## PbTcO3 (Fd-3m)
r²SCAN results
V/N: 14 Å3/atom

## BeMnN2 (I-42d)
r²SCAN results
formation energy: -0.6 eV per atom

## AgHgSbSe2S (Cmc21)
r²SCAN+rVV10 results
formation energy: -0.2 eV per atom

## ordered Mg0.5Cd0.5S (I-42d)
HSEsol results
calculated VBM–CBM gap: 3.2 eV